When In on P's site in zinc-blende InP (F-43m) (charge +2, spin 1, about C3v symmetry, nucleus: In with 4 P at 2.55 to 2.59 Å, 6.3 Å from the atom with the most spin, mean of 3 alike) is calculated with r2SCAN on HSE06 geometries (remark: the ground state is unsure; the isotropic part lacks core polarization; in a test radical the isotropic part was over 25% off the all-electron value), the A_iso(¹¹⁵In) is 20.6 MHz and the ¹¹⁵In anisotropic HF coupling A_aniso (A∥ = A_iso + 2A_aniso) is 3.15 MHz.
When the gallium-aluminum pair (Ga_In–Al_In) in cubic In2O3 (charge +1, spin 1/2, on the In site with 6 O at a mean 2.18 Å and the In site with 6 O at a mean 2.19 Å, about C1 symmetry, nucleus: In with 6 O at 2.09 to 2.36 Å, 4.77 Å from the atom with the most spin) is calculated with PBEsol on HSE06 geometries (remark: the isotropic part lacks core polarization), the A_iso(¹¹⁵In) is -55.2 MHz and the ¹¹⁵In anisotropic HF coupling A_aniso (A∥ = A_iso + 2A_aniso) is 2.41 MHz.
We ran HSE06 on the indium-indium pair (In_Hf–In_Hf) in baddeleyite-type HfO2 (charge -1, spin 1/2, about C1 symmetry, nucleus: In with 7 O at 2.11 to 2.31 Å, part of the defect, 2.19 Å from the atom with the most spin, mean of 2 alike) (remark: this charge is never the stable one; the isotropic part lacks core polarization) and found that its A_iso(¹¹⁵In) is -69.9 MHz and its ¹¹⁵In anisotropic HF coupling A_aniso (A∥ = A_iso + 2A_aniso) is -1.36 MHz.
When In on Sn's site in rutile SnO2 (P42/mnm) (charge +1, spin 1, about C2v symmetry, nucleus: In with 6 O at 2.06 to 2.31 Å, part of the defect, 2.3 Å from the atom with the most spin) is calculated with r2SCAN on HSE06 geometries (remark: the isotropic part lacks core polarization), the A_iso(¹¹⁵In) is -46.6 MHz and the ¹¹⁵In anisotropic HF coupling A_aniso (A∥ = A_iso + 2A_aniso) is -1.01 MHz.